HSE06 hybrid DFT gives missing O atom with S added, near the boundary of amorphous Al2O3 on amorphous InGa3Zn2O8 (0.7 angstroms inside the Al2O3 (amorphous) from interface 1) (remark: one site in one model; one charge is only metastable; includes a wider rearrangement of the stack; an unsure charge correction; its depth differs with its charge; this method missed its lab check) a transition level above valence band of amorphous InGa3Zn2O8 (+2/+1) of 4.47 eV.

HSE06 hybrid DFT predicts that missing O atom with S added, near the boundary of amorphous HfO2 on amorphous InGa3Zn2O8 (0.7 angstroms inside the InGa3Zn2O8 (amorphous) from interface 1) (remark: one site in one model; a metastable level; includes a wider rearrangement of the stack; this method missed its lab check) has a transition level above valence band of amorphous InGa3Zn2O8 (+1/0) of 1.52 eV.